DFT results

Task: estimate the HSE06 result for Al_Ru in hexagonal close-packed ruthenium (1 in 36).
Answer: electronic density of states near the Fermi level (within about 0.4 eV) 0.633 states/eV per atom

Q: What does LDA give for Ag_Ni in Ni2As (space group Fm-3m, #225) (1 in 16)?
A: The electronic density of states near the Fermi level (within about 0.4 eV) is 0.795 states/eV per atom.

Task: estimate the r2SCAN+rVV10 result for LaYNi4Ga2 (space group P-6m2, #187).
Answer: electronic density of states near the Fermi level (within about 0.4 eV) 0.602 states/eV per atom

Task: estimate the HSE06 result for neutral Vac_Si (site 2 of 3) in La2Pt3AgSi4 (space group P-4m2, #115) (40-atom cell).
Answer: electronic density of states near the Fermi level (within about 0.4 eV) 0.374 states/eV per atom

Task: estimate the r2SCAN+SOC result for Ti8Ta2Al4C5Cl (space group Cm) (far pair).
Answer: electronic density of states near the Fermi level (within about 0.4 eV) 0.408 states/eV per atom

Task: estimate the HSE06 result for Fe5Ge3 (space group P63/mcm, #193) (remark: doubtful: the cell isn't fully relaxed).
Answer: electronic density of states near the Fermi level (within about 0.4 eV) 0.425 states/eV per atom, spin polarisation near the Fermi level -40.75 % and maximum local spin moment 3.223 μ_B
Experimentally, Fe5Ge3 (B8_2, P63/mmc) has an ordered moment of 1.3 μB (for Fe, 0 K, 2a site).

Task: estimate the rev-vdW-DF2 result for neutral Ir_Al in V6IrAl (space group Pm-3, #200) (32-atom cell).
Answer: electronic density of states near the Fermi level (within about 0.4 eV) 0.959 states/eV per atom

Task: estimate the HSE06 result for Sn2Si5C (space group Pm, #6).
Answer: electronic density of states near the Fermi level (within about 0.4 eV) 0.056 states/eV per atom

Task: estimate the r²SCAN result for neutral Ge_V (site 3 of 4) in V6WGe (space group Amm2, #38) (32-atom cell).
Answer: electronic density of states near the Fermi level (within about 0.4 eV) 0.924 states/eV per atom

Q: What does GGA-PBEsol give for Au substituting for Ag in SrScAg2 (space group P4/mmm) (1 in 16)?
A: The electronic density of states near the Fermi level (within about 0.4 eV) is 0.778 states/eV per atom.

Q: What does HSE06 give for Ti_Hf in Hf4AlP (space group I422, #97) (1 in 16)?
A: The electronic density of states near the Fermi level (within about 0.4 eV) is 0.318 states/eV per atom.

Q: What does TM give for a neutral Cr-on-Ir antisite in CrIrAl2 (space group Fm-3m) (32-atom cell)?
A: The electronic density of states near the Fermi level (within about 0.4 eV) is 0.321 states/eV per atom, the spin polarisation near the Fermi level is -36.57 %, the total spin moment per cell is 24.97 μ_B and the maximum local spin moment is 2.916 μ_B.

Q: What does GGA-PBEsol give for Y_Sr in SrPdIn4 (space group P21/m, #11) (1 in 4)?
A: The electronic density of states near the Fermi level (within about 0.4 eV) is 0.366 states/eV per atom.

Task: estimate the GGA-PBEsol result for dinickel boride (space group I4/mcm, #140).
Answer: electronic density of states near the Fermi level (within about 0.4 eV) 0.657 states/eV per atom

Q: What does TM give for Hf_Ta in Ta2Co (space group I4/mcm, #140) (1 in 16)?
A: The electronic density of states near the Fermi level (within about 0.4 eV) is 0.939 states/eV per atom.

Task: estimate the GGA-PBEsol result for Mo_W in Sc2W2C3 (space group P-1, #2) (1 in 10).
Answer: electronic density of states near the Fermi level (within about 0.4 eV) 0.345 states/eV per atom

Q: What does r²SCAN give for neutral O_i in W4MoO12 (space group I4/mmm, #139) (34-atom cell)?
A: The electronic density of states near the Fermi level (within about 0.4 eV) is 0.308 states/eV per atom, the spin polarisation near the Fermi level is -12.18 % and the maximum local spin moment is 1.166 μ_B.

Task: estimate the r2SCAN+SOC result for Sb substituting for S (site 1 of 3) in Ta4MoS3Se7 (space group Cm) (1 in 9).
Answer: electronic density of states near the Fermi level (within about 0.4 eV) 0.494 states/eV per atom

Q: What does EV93 give for Sn_Ru (site 4 of 4) in Ba2Ru7O18 (space group P-1, #2) (1 in 7) (remark: doubtful)?
A: The electronic density of states near the Fermi level (within about 0.4 eV) is 0.493 states/eV per atom, the spin polarisation near the Fermi level is -2.59 %, the total spin moment per cell is 1.57 μ_B and the maximum local spin moment is 1.350 μ_B.

Task: estimate the HSE06 result for a neutral Ag-on-Pt antisite in MgPtPdAg (space group Pmmm) (32-atom cell).
Answer: electronic density of states near the Fermi level (within about 0.4 eV) 0.253 states/eV per atom

Task: estimate the r²SCAN result for Ni substituting for Au in Y5Ru2Au (space group Fmmm) (1 in 4).
Answer: electronic density of states near the Fermi level (within about 0.4 eV) 0.764 states/eV per atom

Q: What does GGA-PBEsol give for In_Al in UPtAl (space group P-62m, #189) (1 in 9)?
A: The electronic density of states near the Fermi level (within about 0.4 eV) is 1.858 states/eV per atom, the spin polarisation near the Fermi level is 65.58 %, the total spin moment per cell is 17.92 μ_B and the maximum local spin moment is 1.787 μ_B.

Q: What does r2SCAN+rVV10 give for neutral Te_Mo (site 3 of 3) in TaMo3Se4Te4 (space group Cm, #8) (24-atom cell)?
A: The electronic density of states near the Fermi level (within about 0.4 eV) is 0.215 states/eV per atom.

Q: What does GGA-PBEsol give for As_Si (next to 2 Si and 6 Zr) in zirconium disilicide (space group C2/c, #15) (1 in 20)?
A: The electronic density of states near the Fermi level (within about 0.4 eV) is 0.311 states/eV per atom.

Q: What does HSE06 give for neutral Vac_Ga in Zr4AuGaN2 (space group P-6m2, #187) (32-atom cell)?
A: The electronic density of states near the Fermi level (within about 0.4 eV) is 0.422 states/eV per atom.

Q: What does MS-PBEl give for ScRh3Si7 (space group R-3c)?
A: The electronic density of states near the Fermi level (within about 0.4 eV) is 0.192 states/eV per atom.

Task: estimate the OFR2 result for Cd_Nb in NbAu2 (space group P6/mmm, #191) (1 in 9).
Answer: electronic density of states near the Fermi level (within about 0.4 eV) 0.422 states/eV per atom

Task: estimate the rev-vdW-DF2 result for AgCd (space group Pm-3m).
Answer: electronic density of states near the Fermi level (within about 0.4 eV) 0.257 states/eV per atom

Task: estimate the HSE06 result for neutral Sr_i in SrCu3Ge2 (space group P63/mmc, #194) (36-atom cell).
Answer: electronic density of states near the Fermi level (within about 0.4 eV) 0.319 states/eV per atom

Task: estimate the GGA-PBEsol result for Hf_Y (15-fold site) in Y3Pd2Si3 (space group P21/m, #11) (1 in 12).
Answer: electronic density of states near the Fermi level (within about 0.4 eV) 0.524 states/eV per atom

Q: What does HSE06 give for MgIr2In (space group P4/mmm, #123)?
A: The electronic density of states near the Fermi level (within about 0.4 eV) is 0.235 states/eV per atom.

Q: What does r²SCAN give for Mn_Ti in Ti6Rh7Al16 (space group Fm-3m, #225) (1 in 6)?
A: The electronic density of states near the Fermi level (within about 0.4 eV) is 0.392 states/eV per atom.